{"compound": "Au5Sn4", "space_group": "I4/m", "system": "(101) surface, 11.3 Å film", "method": "MACE-MPA-0 (machine-learned potential)", "surface formation energy [J/m²]": 0.34}
{"compound": "tetragonal NbW2Ge2Si4", "space_group": "I4mm", "system": "(110) surface, slab thickness = 4.6 Å", "method": "DFT (PBEsol)", "surface formation energy [J/m²]": 2.15}
{"compound": "tetragonal Ca4AlSn3 intermetallic", "space_group": "I4/mcm", "system": "(101) surface, slab thickness = 5.3 Å", "method": "HSE06 hybrid DFT", "remark": "doubtful: it includes the strain energy of another functional's geometry", "surface formation energy [J/m²]": 0.76}
{"compound": "monoclinic hafnium tungsten carbide (HfW3C4)", "space_group": "C2/m", "system": "(010) surface, slab thickness = 7.8 Å", "method": "DFT (PBEsol)", "surface formation energy [J/m²]": 3.08}
{"compound": "monoclinic vanadium tungsten germanide (VWGe4)", "space_group": "C2/m", "system": "(110) surface, slab thickness = 12.2 Å", "method": "DFT (PBEsol)", "surface formation energy [J/m²]": 1.85}
{"compound": "NaCrF6", "space_group": "Fm-3m", "system": "(001) surface, 8.1 Å film", "method": "DFT (PBEsol)", "surface formation energy [J/m²]": 0.08}
{"compound": "tetragonal RuNi4Al5 intermetallic", "space_group": "P4/m", "system": "(110) surface, slab thickness = 13.6 Å", "method": "HSE06 hybrid DFT", "remark": "doubtful: it includes the strain energy of another functional's geometry", "surface formation energy [J/m²]": 2.15}
{"compound": "tetragonal MoRh2Al intermetallic", "space_group": "P4/mmm", "system": "(110) surface, slab thickness = 9.9 Å", "method": "HSE06 hybrid DFT", "remark": "doubtful: it includes the strain energy of another functional's geometry", "surface formation energy [J/m²]": 2.71}
{"compound": "tetragonal CaIr2Sn2 intermetallic", "space_group": "P4/nmm", "system": "(110) surface, slab thickness = 8.7 Å", "method": "r²SCAN+rVV10", "remark": "doubtful: it includes the strain energy of another functional's geometry", "surface formation energy [J/m²]": 1.30}
{"compound": "trigonal strontium calcium nitride (SrCa2N2)", "space_group": "P-3m1", "system": "(11-20) surface, slab thickness = 11.8 Å", "method": "r2SCAN meta-GGA", "surface formation energy [J/m²]": 1.10}
{"compound": "monoclinic Pb4Se3Te", "space_group": "P2_1/m", "system": "(100) surface, slab thickness = 10.1 Å", "method": "HSE06 hybrid DFT", "remark": "doubtful: the cells may differ in a second way, such as a distortion that only some of them made, so their differences needn't come from the stated change", "surface formation energy [J/m²]": 0.28}
{"compound": "orthorhombic silver selenide (Ag2Se)", "space_group": "Pnma", "system": "(010) surface, slab thickness = 7.2 Å", "method": "DFT (PBEsol)", "surface formation energy [J/m²]": 0.50}
{"compound": "tetragonal BaCuPS4", "space_group": "I-4", "system": "(100) surface, slab thickness = 6.8 Å", "method": "AM05", "remark": "doubtful: it includes the strain energy of another functional's geometry", "surface formation energy [J/m²]": 0.14}
{"compound": "VCo2Si3", "space_group": "R3m", "system": "(11-20) surface, 3.7 Å film", "method": "PET-OMat-S (machine-learned potential)", "surface formation energy [J/m²]": 1.98}
{"compound": "pyrite-type ZnO2", "system": "(110) surface, slab thickness = 3.4 Å", "method": "DFT (PBEsol)", "surface formation energy [J/m²]": 1.19}
{"compound": "YZr2Zn", "space_group": "P4mm", "system": "(110) surface, 4.6 Å film", "method": "DFT (PBEsol)", "surface formation energy [J/m²]": 1.32}
{"compound": "monoclinic Al3B2P4As", "space_group": "Cm", "system": "(010) surface, slab thickness = 5.3 Å", "method": "PET-MAD-S 1.6 (machine-learned potential)", "surface formation energy [J/m²]": 0.99}
{"compound": "V4Cr5", "space_group": "I4/mmm", "system": "(110) surface, 6.1 Å film", "method": "HSE06 hybrid DFT", "remark": "doubtful: it includes the strain energy of another functional's geometry", "surface formation energy [J/m²]": 3.31}
{"compound": "BaSrCrO4", "space_group": "P21/m", "system": "(110) surface, 8.0 Å film", "method": "DFT (PBEsol)", "surface formation energy [J/m²]": 0.62}
{"compound": "hexagonal Zr3Mn3Ge2Si", "space_group": "P-62m", "system": "(10-10) surface, slab thickness = 5.7 Å", "method": "MACE-MPA-0 (machine-learned potential)", "surface formation energy [J/m²]": 1.95}
{"compound": "orthorhombic HgZnSeTe", "space_group": "Pmn2_1", "system": "(100) surface, slab thickness = 8.5 Å", "method": "DFT-LDA", "surface formation energy [J/m²]": 0.29}
{"compound": "orthorhombic PtAg intermetallic", "space_group": "Pmmn", "system": "(010) surface, slab thickness = 4.7 Å", "method": "EAM (force field)", "surface formation energy [J/m²]": 1.62}
{"compound": "tetragonal BeGeSb2", "space_group": "I-42d", "system": "(110) surface, slab thickness = 4.1 Å", "method": "r²SCAN+D3(BJ)", "surface formation energy [J/m²]": 0.75}
{"compound": "orthorhombic Zr2Co2Al intermetallic", "space_group": "Immm", "system": "(010) surface, slab thickness = 13.0 Å", "method": "HSE06 hybrid DFT", "remark": "doubtful: it includes the strain energy of another functional's geometry", "surface formation energy [J/m²]": 2.17}